crystal	space group	system	theory	remark	result
cubic GaAs	-	vacancy–silicon defect pair (V_Ga–Si_As), net spin 0 μB at charge 0 and 1 μB at charge -1	HISS	it has rearranged away from the named sites; the same atoms are lower as another defect; one charge is never the lowest (negative U); one vibration describes it poorly; such barriers missed their lab check, and real ones can be far lower	classical electron capture barrier at charge 0 from the configuration coordinate diagram 0.39 eV
BN	P63mc	wurtzite structure, in tension along [0001], other stresses relaxed	r2SCAN	-	E_strain at tensile strain ε = 12.5% 171.0 meV atom⁻¹
aminated monoclinic-phase HfO2(001) surface with 3.8 nm⁻² bridging NH2 plus 3.8 nm⁻² bridging OH	-	band of the N-H stretch of weakly hydrogen-bonded NH bonded to two Hf and Si (one mode per cell) at the reacting site after the step N-H* + SiMe3(NMe2) → N-SiMe3* + HNMe2, 1.1 nm² cell	PBEsol	not checked against measurements; the product may have lower forms	IR intensity per cell with the field normal to the surface 4.0 km/mol
a single Ag adatom on Au(111) under 1.5% of biaxial tension	-	-	r2SCAN+rVV10	not checked against measurements	adatom migration barrier for hopping in the most favorable direction 0.092 eV
pristine InP (110) facet	-	N atom (bonded to 2 C and Hf; one of 2 alike) of intact adsorbed HfCp(NMe2)3, coverage 0.68 per nm²	PBEsol ΔSCF on r2SCAN+rVV10 geometries	its lab check passed, but had no case like this	EB(N 1s) (adsorbate-free surface E_vac = 0, calibrated to one experimental line) 403.49 eV
diamond cubic Si	Fd-3m	Pt on Si's site next to interstitial O, net spin 1 μB at charge +1 and 0 μB at charge 0	HISS	such values missed their lab check	energy released on relaxing charge state +1 from the equilibrium geometry of charge state 0 to its own 0.14 eV; electron–phonon coupling strength (Huang–Rhys factor) in charge state +1, from the geometry of charge state 0 7.0; effective vibrational quantum ħΩ at charge +1 along the generalized coordinate Q between charge states +1 and 0 20 meV; energy released on relaxing charge state 0 from the equilibrium geometry of charge state +1 to its own 0.15 eV; electron–phonon coupling strength (Huang–Rhys factor) in charge state 0, from the geometry of charge state +1 7.4; effective vibrational quantum ħΩ at charge 0 along the generalized coordinate Q between charge states +1 and 0 21 meV
Ag at the coincidence interface of Rh(111) with Si-terminated 3C-SiC(111)	-	substituting on the most compressed Rh site, one solute atom per 0.75 nm², matched at 4:3 surface cells, rotated by 30°, SiC strained by 0.7% and 0.7%	r2SCAN	not checked against measurements; an idealized interface, with no sites tried inside the SiC	impurity segregation energy with respect to the substitutional position in bulk Rh (negative = attractive) -0.09 eV
gas-phase protolysis AlH(CH3CH(CH3)O)(CH3) + H2 → AlH2(CH3CH(CH3)O) + CH4	-	-	ωB97X-D3(BJ)	-	R_Al–C (reacting bond in reactant 1) 1.94 Å; Mayer bond order of the reacting Al-C bond in the first reactant 1.09; Hirshfeld charge of Al in the first reactant 0.58 e; length of the reacting H–H bond in the second reactant 0.76 Å; H-H Mayer bond order (reacting bond, second reactant) 1.00
free-standing θ-Al2O3(001) slab (C2/m) with 6 cation layers	-	indexed on a 11.8 × 2.9 × 5.6 Å cell, 2×1 cell, with 2 × (O replaced by NH) on each face per 34 Å² cell	r2SCAN+rVV10	not checked against measurements	E_sub per O replaced by NH (referenced to the clean slab, NH3 consumed, H2O formed, negative if favored) 0.658 eV
monoclinic ZrO2	-	strontium–chlorine defect pair (Sr_Zr–Cl_O), charge +3, on the O site with 3 Zr at 2.05 to 2.16 Å, atom: Cl with 4 O at 1.71 to 2.11 Å, 3 Zr at 2.55 to 3.11 Å and 1 Sr at 3.09 Å, part of the defect	r2SCAN ΔSCF	such values missed their lab check, which had only other elements	Cl 2p core-level shift with respect to Cl_O in the +1 charge state 4.22 eV; initial-state component of the Cl 2p XPS chemical shift, referenced to chlorine substituting for oxygen in the +1 charge state 4.90 eV; final-state contribution to the Cl 2p core-level shift relative to Cl on the O site in charge state +1 -0.68 eV
an O vacancy with added S near the interface of orthorhombic Hf0.5Zr0.5O2(100) on amorphous SiO2	-	0.7 Å into the orthorhombic Hf0.5Zr0.5O2 from interface 1	HSE06	one site in one model	net spin polarization N↑ − N↓ in charge state +3 1 μB; nearest-neighbor distance of the S atom, to O, charge state +3 1.557 Å; Q(S) from IAO analysis, charge state +3 0.52 e; largest local magnetic moment by Hirshfeld analysis, on S, charge state +3 0.48 μB
HfSiO4	I41/amd	titanium–phosphorus defect pair (Ti_Hf–P_Si), charge -3, C1 symmetry, atom: the defect's P, with 3 O and 1 Si as neighbours	r2SCAN	-	largest principal self-force constant with all other atoms frozen 49.1 eV/Å²; self-force constant along the middle principal axis with the rest of the lattice frozen 47.6 eV/Å²; smallest eigenvalue of the on-site force-constant matrix with all other atoms held fixed 35.1 eV/Å²
ZrN(100) slab, initially bare, with Cl surface coverage of 14.3 atoms per square nanometre	-	0.84 nm² cell	r2SCAN+rVV10	a rebuilt layer, which a real surface needn't reach; its electronic state is in doubt; the slab may be too thin; this coverage is unstable against its neighbours, or a lower structure was missed	mean Bader charge before the modification, lifted surface Zr bonded to 6 Cl of the added atoms 1.99 e; mean net Bader charge after modification, lifted surface Zr atoms bonded to 6 added Cl atoms 2.40 e
a-Ga-Zn-O (cation ratio Ga:Zn = 2:1)	-	Ga atom (bonded to 4 O at 1.79 to 1.89 Å), defect-free, quenched sample 6	r2SCAN	such values missed their lab check; a learned potential made the glass; the sign means little, as η is near 1	⁷¹Ga quadrupole coupling C_Q (eQV_zz/h) 14.5 MHz; electric field gradient asymmetry parameter 1
HfZrO4 (hafnium zirconium oxide)	Pc	scandium–nitrogen defect pair (Sc_Hf–N_O), polar orthorhombic phase, Hf and Zr in alternate (001) planes, charge +1, spin 1/2, on the O site with 2 Hf and 1 Zr at a mean 2.11 Å, about C1 symmetry, nucleus: O with 1 N at 1.39 Å, 1 Hf at 2.20 Å, 1 Sc at 2.27 Å and 1 Zr at 2.44 Å, 1.39 Å from the atom with the most spin	HSE06	-	isotropic hyperfine interaction with the oxygen-17 nucleus -12.2 MHz; A_dip(¹⁷O) (A∥ = A_iso + 2A_dip) -23.4 MHz; CQ(¹⁷O) -11.2 MHz; asymmetry parameter η 0.48; local spin population from Voronoi analysis 0.127 electrons; l = 0 projected spin population in the atom's PAW sphere 0.002 electrons
reaction Ru(CH3)Cp(CO)2* → Ru(CH3)(CO)2* + (Cp)* on Ru(0001) precovered with 10.1 O per nm²	-	1.59 nm² cell	optB88-vdW//rev-vdW-DF2	the same calculation in rev-vdW-DF2 missed its lab check on clean surfaces' barriers; DFT didn't follow the whole path	activation energy (Ea) relative to the adsorbed reactant state 1.89 eV; ETS relative to the gas-phase reactant 0.69 eV
atomic hydrogen adsorbed on the Al-terminated (100) surface of RuAl with 5.6 preadsorbed chlorine atoms per nm²	-	1.07 nm² cell	rev-vdW-DF2	the search may have missed a lower arrangement of the layer	shortest adsorbate-to-substrate H–Ru bond distance 1.65 Å
OSG (SiCOH) with a Si-CH2-Si to Si-O-Si ratio of 1:3 (Si32C16O48H32 cell)	-	reaction Si-O + CH3OH → Si-OCH3 + H-O of one molecule with one Si-O bond, at one 1.63 Å bond picked for a low transition state, with the attacked Si bonded to 4 O, and the leaving O to 2 Si at an angle of 134° to the bond	rev-vdW-DF2 on r2SCAN+rVV10 geometries	the same calculation in r2SCAN+rVV10 missed its lab check on reaction energies; the glass is a bond-switching model	ΔrE relative to the infinitely separated molecule and glass, negative if exoergic -0.13 eV
SiC	P63mc	recoiling C atom, 4H polytype, on one of the polytype's inequivalent sites, bonded to 4 Si, 192-atom cell at 0 K, kicked about 3° off [10-10], 59° from pointing at a bonded neighbour, on a line that passes 0.7 Å from the Si atom 3.5 Å ahead	r2SCAN molecular dynamics	not checked against measurements; run without spin, though a magnetic state lies lower	stored energy E_stored of the relaxed displacement damage from a primary knock-on atom of 32.6 eV 11.71 eV
acac* + H2O2* → Hacac* + OOH* on Co(0001)	-	Hacac: acetylacetone (enol), acac: acetylacetonate	harmonic transition-state theory on rev-vdW-DF2	this method missed its lab check on barriers; only an estimate, as no saddle converged; a reactant or product has no intact minimum; further bonds break past the saddle	log10 of the forward reaction rate per site in s⁻¹ at unit coverages and 200 °C 6.0; log10 of the forward reaction rate per site in s⁻¹ at unit coverages and 300 °C 6.9; log10 of the forward reaction rate per site in s⁻¹ at unit coverages and 400 °C 7.6
Si0.5Ge0.5(100)(2×1) with two F per dimer (one on each atom)	-	etch step F2(g) → F (on a further Si and a further Ge) + F (on a further Si), with the surface's Si-Ge parted (the first reaction of F2 near the Si-Ge dimer bond of (*GeF)(*Si)2SiF), near the site: one Ge that starts bonded to F at 1.75, Si at 2.40, Si at 2.47 and Ge at 2.44 Å, 1.22 nm² cell	r2SCAN+rVV10	this method missed its lab check on barriers; another bond may react more easily; one random arrangement of the alloy	activation energy from the adsorbed state 0.06 eV; saddle-point energy relative to the separated-reactant asymptote -0.20 eV; reverse activation barrier 5.44 eV; overall energy barrier (largest rise from any state to a later one) 0.06 eV
[WO(H3SiO4)(OH)2(H2O)2] species in an aqueous medium	-	octahedral, doublet, ligand bound by 1 O, protonated at O ×3; ligand, in any protonation state: silicate	B3LYP-D4/C-PCM with 12 explicit outer waters	-	average distance from tungsten to the oxygen donor atoms of the ligand 2.006 Å; ⟨r(W–O_oxo)⟩ 1.730 Å; mean tungsten–oxygen distance for coordinated OH⁻ 1.974 Å; W–water bond distance (avg.) 2.260 Å; count of donated hydrogen bonds to outer-sphere water 6; number of H-bonds accepted from outer-shell waters 5
ligand-exchange channel of the gas-phase W(CH3)6 + SiH3N(CH3)2 reaction leading to W(N(CH3)2)(CH3)5 + SiH3CH3	-	-	PW6B95-D3(BJ)//ωB97X-D3(BJ)	not checked against measurements	ΔH‡ (298 K, singlet path, vs. separated reactants) 128.6 kJ mol⁻¹
hexagonal La2O3	-	vacancy–hafnium defect pair (V_O–Hf_La), charge -3, spin 1, on the O site with 4 La at a mean 2.39 Å, about Cs symmetry, nucleus: La with 7 O at 2.36 to 2.79 Å, 3.69 Å from the atom with the most spin	HSE06	hardly checked against measurements for such a metal; the ground state is unsure; the orbital term is left out, and may be large; the isotropic part lacks core polarization	isotropic HFCC for lanthanum-139 81.3 MHz; b(¹³⁹La) (A∥ = a_iso + 2b) 9.53 MHz
polar orthorhombic ZrO2 (space group 29) with cation-site Ho at 6.25% and compensating O vacancies on 1.56% of the O sublattice	-	stress-free, one quasi-random Zr30Ho2O63 cell, uniform polarization reversal with the polar and spacer layers swapping roles	r2SCAN+rVV10	not checked against measurements	barrier height for polarization switching 32.9 meV per formula unit; relative energy of the reversed state (initial state = 0, dopants not redistributed) 15.7 meV per formula unit; Ps along c (ΔP/2) 47.6 μC/cm²
Al2SbAs	P-4m2	nitrogen substitutional on arsenic, an ordered alloy, with the pure elements as reservoirs	rev-vdW-DF2 with HSE06 band edges	not checked against measurements	defect formation energy E^f for a mid-gap Fermi level 0.11 eV; preferred defect charge q with the electron chemical potential at mid-gap 0.00 e
the gas-phase dissociative ionization e⁻ + Mg(NMe2)(OH) → Mg(OH) + NMe2⁺ (rearranged) + 2 e⁻	-	-	CCSD(T)//ωB97X-D3(BJ)	not checked against measurements	0 K thermochemical threshold energy 8.67 eV
amorphous Si2N2O with 1.7 NH2, 3.4 OH and 3.4 NH per nm²	-	recoil ejection of NH from the surface, kick along the outward normal to the group NH as a whole, which has 2 N-Si bonds to the surface and whose N lies 1.94 Å below the highest atom, 1.18 nm² cell at 0 K, one trajectory after a recoil of 10.66 eV	r2SCAN molecular dynamics	a learned potential made the glass	Δz of NH at 73.3 fs 3.53 Å; Δz of NH at 87.17 fs 4.01 Å
one H atom on free-standing monolayer 1H-MoS2 with two S vacancies, one in each face and as close as they can be	-	-	HSE06-D3(BJ) on r2SCAN+rVV10 geometries	r2SCAN+rVV10 missed the one such barrier measured; only between two bound sites, not for getting free; leaving the opening costs more; partly strain, at r2SCAN+rVV10's lattice constant	ΔE‡ for passage through the sheet (from the landing site) 0.35 eV
a single Zn adatom on monolayer 1T-PtSe2	-	-	transition-state theory on r2SCAN+rVV10	this method missed its lab check on barriers	site-to-site jump frequency per path along the easiest direction at 25 °C 7.5e+10 s⁻¹; site-to-site jump frequency per path along the easiest direction at 100 °C 1.8e+11 s⁻¹
TiSi (titanium silicide)	Pnma	dissolved Ag, rich limits set by the pure elements or spontaneous vacancies, ignoring other compounds	PBEsol on r2SCAN geometries	the same calculation in r2SCAN missed its lab check; this route is in doubt	equilibrium activation energy Q for diffusion via Si vacancies in the Ti-rich limit, measured from its lowest-energy site 4.16 eV; activation energy for Si-vacancy-mediated diffusion at equilibrium under Si-rich conditions, referenced to the most stable site 6.78 eV
pristine (101) facet of anatase TiO2	-	surface Ti atom (bonded to 5 O, and to C of the adsorbate; 0.7 Å below the adsorbate-free surface's top heavy atom; one of 2 alike) beside intact adsorbed MgCp2, coverage 0.86 per nm²	r2SCAN+rVV10	partly dissociated, with a bond stretched by over 18%	smallest bonded Ti–O distance 1.84 Å; maximum bond distance r_max(Ti–O) 2.08 Å; length of the Ti-C bond to the adsorbed species 2.49 Å